Computed values

* Ni₃Si/Si(100), with La segregation: r²SCAN interfacial energy γ 0.22 J/m²
* amorphous Al0.9La0.1O1.5 on 4H-SiC: dielectric-dependent PBE0 (remark: a learned potential made the glass) computed E_g (insulator) 7.065 eV
* tetragonal MgF₂(100) on top of tetragonal WSi₂(001): r2SCAN+rVV10 (remark: an idealized interface; this method failed its lab check) reciprocal of the relaxed-ion interface capacitance per unit area -2.3 m²/F, relaxed-ion interfacial contribution to the equivalent oxide thickness -0.8 Å
* Yb₃Si₅/ZnO(0001): r²SCAN interfacial energy γ -2.66 J/m²
* VPd₂/ZnO(101̄0): r²SCAN interfacial energy γ 0.55 J/m²
* Ta(100)/h-BN monolayer contact: r2SCAN+rVV10 with HSE06 band edges Φ_Bn 1.667 eV, Φ_Bp 3.954 eV
* chalcopyrite MgGeP₂(001) on tetragonal CdSnP₂(100): HSE06 (remark: not checked against measurements) hole barrier from MgGeP₂ into CdSnP₂ -0.29 eV, electron barrier from CdSnP₂ into MgGeP₂ 0.59 eV
* ScPd₃/Si(100): r2SCAN with HSE06 band edges (remark: this method failed its lab check) Φ_Bn 0.56 eV, Φ_Bp 0.56 eV
* Pt₃Sn(111) bonded to CaWO₄(112) (scheelite type): r2SCAN+rVV10 (remark: this method failed a lab check: a work of adhesion's change between two substrates) W_sep 0.62 J/m², work of adhesion (capped at twice the metal surface energy) 0.62 J/m², equilibrium wetting angle θ_eq 130 °
* hexagonal Pt₂Ge(112̄1) on top of tetragonal TaO₂(101): r2SCAN+rVV10 W_sep 2.41 J/m², smallest cross-interface atomic separation 2.54 Å, contact potential difference 1.92 eV
* hexagonal Dy(101̄0) on top of tetragonal Ba₂OTe(001): r2SCAN+rVV10 smallest cross-interface atomic separation 3.45 Å, interface dipole (ID) 1.60 eV
* cubic LaMg(110)/cubic BP(110) stack: r2SCAN+rVV10 with HSE06 band edges (remark: this method failed a lab check: a barrier's change between two metals on one substrate) Φ_Bn 1.31 eV, Φ_Bp 0.64 eV
* orthorhombic Sb₂Se₃(101) on cubic Cu₃NbS₄(110): r2SCAN+rVV10 with HSE06 band edges hole barrier from Sb₂Se₃ into Cu₃NbS₄ -0.23 eV, electron barrier from Cu₃NbS₄ into Sb₂Se₃ -1.47 eV
* TiSi₂(111) (Fddd)/cubic CdTe(110) stack: r2SCAN+rVV10 with HSE06 band edges (remark: this method failed a lab check: a barrier's change between two metals on one substrate) Φ_Bn 0.24 eV, Φ_Bp 1.05 eV
* P63/mmc WSe2(0001) on P63/mmc MoSe2(0001): r2SCAN+rVV10 with HSE06 band edges hole barrier from WSe₂ into MoSe₂ 0.17 eV, electron barrier from MoSe₂ into WSe₂ 0.18 eV [expt.: the interface of WSe2 with MoSe2: valence band offset = 0.3 eV (in size, atomically thin van der Waals heterostructure, submicrometer ARPES)]
* rhombohedral Sb₂Te₃(0001) on top of rhombohedral MgPSe₃(0001): r2SCAN+rVV10 W_sep 0.22 J/m², smallest cross-interface atomic separation 3.75 Å, interface dipole (ID) 0.04 eV